Computed values

crystal, symmetry, method, remark, result
Al2Cr3Mn (110) surface, P4mm, DFT-r2SCAN, "on (110), next to Cr", "dissociation barrier of adsorbed H2 (r2SCAN) 0.07 eV; ETS(H2 dissociation, r²SCAN) -0.17 eV; r²SCAN co-adsorption energy of adjacent H2 fragments -0.76 eV"
rock salt HfN (100) surface, -, DFT-r2SCAN, "on (100), next to Hf", "dissociation barrier of adsorbed H2 (r2SCAN) 0.27 eV; dissociative adsorption barrier of gas-phase H2 (r2SCAN) 0.13 eV; r²SCAN co-adsorption energy of adjacent H2 fragments -0.82 eV; ETS(H2 dissociation, r²SCAN) 0.13 eV"
C5Ca4Ni3 (001) surface, C2/m, DFT-r2SCAN, "on (001), next to C and Ca", "dissociation barrier of adsorbed H2 (r2SCAN) 0.31 eV; dissociative adsorption barrier of gas-phase H2 (r2SCAN) 0.16 eV; r²SCAN co-adsorption energy of adjacent H2 fragments -0.56 eV; ETS(H2 dissociation, r²SCAN) 0.16 eV"
N3Sc3Zr (100) surface, I-43m, DFT-r2SCAN, "on (100), next to Zr", "dissociation barrier of adsorbed H2 (r2SCAN) 0.06 eV; ETS(H2 dissociation, r²SCAN) -0.05 eV"
Ag3Ca3In8 (001) surface, Immm, DFT-r2SCAN, "on (001), nearest to In", "dissociation barrier of adsorbed H2 (r2SCAN) 0.31 eV; dissociative adsorption barrier of gas-phase H2 (r2SCAN) 0.222 eV; r²SCAN co-adsorption energy of adjacent H2 fragments -0.27 eV; ETS(H2 dissociation, r²SCAN) 0.22 eV"
CN4Ti5 (10-110) surface, R-3m, DFT-r2SCAN, "on (1 0 −1 10), next to C and Ti", "dissociation barrier of adsorbed H2 (r2SCAN) 0.64 eV; dissociative adsorption barrier of gas-phase H2 (r2SCAN) 0.551 eV; r²SCAN co-adsorption energy of adjacent H2 fragments 0.45 eV; ETS(H2 dissociation, r²SCAN) 0.55 eV"
AuGa3Nd (112) surface, I4mm, DFT-r2SCAN, "on the Au side of (112), next to Au, Ga and Nd", "dissociation barrier of adsorbed H2 (r2SCAN) 0.79 eV; dissociative adsorption barrier of gas-phase H2 (r2SCAN) 0.59 eV; r²SCAN co-adsorption energy of adjacent H2 fragments 0.08 eV; ETS(H2 dissociation, r²SCAN) 0.59 eV"
NTi (100) surface, -, DFT-r2SCAN, "on (100), next to N and Ti", "dissociation barrier of adsorbed H2 (r2SCAN) 0.90 eV; dissociative adsorption barrier of gas-phase H2 (r2SCAN) 0.815 eV; r²SCAN co-adsorption energy of adjacent H2 fragments 0.74 eV; ETS(H2 dissociation, r²SCAN) 0.82 eV"